ordered W₀.₅Mo₀.₅Se₂ (space group P6̄m2)
functional: DFT (LDA)
formation energy: -0.67 eV per atom

HfZrTaN3 (space group P-3m1)
functional: DFT-PBEsol
remark: doubtful: it includes the strain energy of another functional's geometry
formation energy: -1.78 eV per atom

BaPbSn₂O₆ (space group I4mm)
functional: revTPSS
formation energy: -1.95 eV per atom

ordered PbHf₀.₅Zr₀.₅O₃ (space group P4/mmm)
functional: DFT (r2SCAN)
remark: doubtful: it includes the strain energy of another functional's geometry
formation energy: -2.79 eV per atom

LaYAl₂O₆ (space group R32)
functional: DFT (r2SCAN)
remark: doubtful: it includes the strain energy of another functional's geometry
formation energy: -3.58 eV per atom

ordered SrHf₀.₅Ti₀.₅O₃ (space group I4/m)
functional: DFT-PBEsol
formation energy: -3.31 eV per atom

Hf₃Mo₃C₂N₄ (space group P3̄m1)
functional: SevenNet-0 (machine-learned potential)
formation energy: -0.60 eV per atom

In₂S (space group Pn3̄m)
functional: WC
formation energy: 0.44 eV per atom

CdI2-type FeI₂
functional: DFT (LDA)
remark: doubtful: it includes the strain energy of another functional's geometry
formation energy: -0.32 eV per atom
experimental value: formation enthalpy -116.4 kJ/mol (298 K)

ordered Ca₀.₅Sr₀.₅TiO₃ (space group Fm3̄m)
functional: MACE-MPA-0+D3(BJ) (machine-learned potential)
formation energy: -3.35 eV per atom

ZnB₁₂C₂ (space group R3̄m)
functional: PET-OMAD-S (machine-learned potential)
formation energy: 0.03 eV per atom

ordered ScTa₀.₅Nb₀.₅N₂ (space group P6̄m2), P6̄m2-ordered, unlike-pair fraction 20%
functional: RPBE
remark: doubtful: it includes the strain energy of another functional's geometry
formation energy: -1.50 eV per atom

CsCu₂Br₃ (space group Cmcm)
functional: DFT-PBEsol
formation energy: -0.91 eV per atom

Li3La (space group Pm-3m)
functional: DFT-PBE
formation energy: 0.28 eV per atom

ordered Sn₀.₂Ge₀.₄Si₀.₄ (space group R3m)
functional: PET-OMat-S (machine-learned potential)
formation energy: 0.10 eV per atom

CoTiF₆ (space group Fm3̄m)
functional: DFT-PBEsol
remark: not the ground state
formation energy: -2.75 eV per atom